Computed values

Compound	Space group	System	Theory	Remark	Result
La3 Ru1	Pnma	-	DFT (r2SCAN)	-	maximum phonon frequency 146 cm^-1; average phonon frequency ⟨ω⟩ 76 cm^-1; Debye temp. (from avg. phonon frequency) 146 K; largest phonon band gap 8 cm^-1; E_ZPE 14.1 meV per atom; constant-volume specific heat capacity at 298 K 0.190 J/(g K)
S1 Ta2	Pbcm	300 K	DFT (r2SCAN)	metallic, and in good metals electrons carry most of the heat; the lattice part leaves out scattering by electrons, so may be too high	lattice thermal conductivity κL of an individual 100 nm crystallite along the a axis 4.8 W m-1 K-1; intragrain lattice thermal conductivity along b for a grain size of 100 nm 7.3 W m-1 K-1; c-axis lattice thermal conductivity of a single 100 nm grain 2.6 W m-1 K-1